Computed values

According to DFT-r2SCAN, Ru63Ir in Fmm2 has a theoretical band gap of 0.0 eV. At the DFT-r2SCAN level, the (001) surface of Lu2Ni2Zn in Immm (slab: large) shows an adsorption energy of H by r2SCAN of -0.49 eV. Measurements on NbB2 (P6/mmm) find a work function of 3.65 eV (probably effective work function, type uncertain, thermionic emission). According to r²SCAN+rVV10, the (10-11) facet of AlB2-type niobium diboride has a work function of 4.4 eV. According to DFT-r2SCAN, the (0001) facet of PdTe2 (palladium ditelluride) in P-3m1, trigonal has a surface energy of 0.2 J/m². According to DFT-r2SCAN, Al2CuLiTe4 in I-4, tetragonal has a bulk modulus of 42 GPa. At the DFT-r2SCAN level, the (41-50) facet of Cd3IrLa3 in R-3, rhombohedral shows a surface energy of 0.8 J/m². At the DFT-r2SCAN level, ErMn6Sn6 in P6/mmm, hexagonal shows a bulk modulus of 65 GPa. At the HSE06+D3 level, Cu2BeSiTe4 in I-42m shows a magnetic moment of 0.0 μB per atom.